crystal & theory & result \\
\hline
tetragonal CuInSe2(101) with a trigonal TiS2(0001) overlayer & r2SCAN+rVV10 with HSE06 band edges & valence band offset E_v(TiS2) − E_v(CuInSe2) 0.406 eV; conduction band offset E_c(TiS2) − E_c(CuInSe2) 0.279 eV \\
Pbam Bi2Al4O9(100) on I-4 Cu2ZnGeTe4(001) & r2SCAN+rVV10 with HSE06 band edges & valence band offset E_v(Bi2Al4O9) − E_v(Cu2ZnGeTe4) -2.47 eV; conduction band offset E_c(Bi2Al4O9) − E_c(Cu2ZnGeTe4) 0.996 eV \\
tetragonal MgSiAs2(100) with an orthorhombic GeSe(001) overlayer & r2SCAN+rVV10 with HSE06 band edges & valence band offset E_v(GeSe) − E_v(MgSiAs2) -0.228 eV; conduction band offset E_c(GeSe) − E_c(MgSiAs2) -0.653 eV \\
orthorhombic Sb2Se3(100) with a tetragonal ZnSnP2(110) overlayer & r2SCAN+rVV10 with HSE06 band edges & valence band offset E_v(ZnSnP2) − E_v(Sb2Se3) 0.245 eV; conduction band offset E_c(ZnSnP2) − E_c(Sb2Se3) 0.621 eV \\
I4mm Pb2ZrTiO6(110) [perovskite (100)] on P4mm BaTiO3(100) & r2SCAN+rVV10 with HSE06 band edges & valence band offset E_v(Pb2ZrTiO6) − E_v(BaTiO3) 0.601 eV \\
Fm-3m SrSe(100) on C2/m BiSe2(100) & r2SCAN+rVV10 with HSE06 band edges & valence band offset E_v(SrSe) − E_v(BiSe2) -0.227 eV; conduction band offset E_c(SrSe) − E_c(BiSe2) 1.77 eV \\
cubic GeTe(110) with a SiO2(100) [P41212] overlayer & r2SCAN+rVV10 with HSE06 band edges & valence band offset E_v(SiO2) − E_v(GeTe) -4.28 eV; conduction band offset E_c(SiO2) − E_c(GeTe) 3.00 eV \\
orthorhombic AlInN2(010) [wurtzite (10-10)] with a hexagonal WS2(0001) overlayer & r2SCAN+rVV10 with HSE06 band edges & valence band offset E_v(WS2) − E_v(AlInN2) 0.232 eV; conduction band offset E_c(WS2) − E_c(AlInN2) -0.779 eV \\